First-principles data

PBEsol run on fcc Cu asymmetric Σ75 grain boundary (3 -4 0)/(2 -11 10) (52.2°) with interstitial F, site 3 of 62, sorted from most to least stable with an ML potential, 1.04 solute atoms nm⁻² (remark: not checked against measurements; may depend on the cell's size) finished: ΔE_seg (reference: solute at its most stable site in bulk Cu, negative = favourable) = -1.07 eV